Compound, Space group, System, Functional, Specific surface energy [J/m²]
SrAuSn2, No. 63, "(131)-oriented surface, top layer Au, then Sn", r2SCAN, 0.5
MnCoGa2, No. 123, "(001)-oriented surface, top layer half a layer of Mn, then Ga", r2SCAN, 1.6
Cd8Te7Se, No. 216, "(110)-oriented surface, top layer half a layer of Cd4Te4, then Cd4Te3Se", r²SCAN+rVV10, 0.5
Y3CoAlS7, No. 173, "(10-10)-oriented surface, top layer S, then S and Y", r2SCAN, 0.8
EuNiSi2, No. 63, "(001)-oriented surface, top layer EuNiSi2, then EuNiSi2", r2SCAN, 1.4
orthorhombic CsPbBr3, Pnma, "(001) surface, ending in Br over Cs", r²SCAN+rVV10, 0.2
CuAs2O6, No. 15, "(110)-oriented surface, top layer O (out of AsO), then As (out of AsO) and 2 O", r2SCAN, 0.5
SrPtIn, No. 62, "(100)-oriented surface, top layer Sr, then In", r2SCAN, 0.9
CaMn2P2, No. 139, "(103)-oriented surface, top layer Mn, then P", r2SCAN, 0.7
Y5Ir3, P4/ncc, "(001) surface, ending in half a plane of Y over 4 Y", r2SCAN, 1.5
SrCa5O6, No. 12, "(10-1)-oriented surface, top layer SrCa5O6, then SrCa5O6", r2SCAN, 0.7
Mg2AgSn, No. 123, "(100)-oriented surface, top layer half a layer of Mg, then AgSn", r2SCAN, 0.8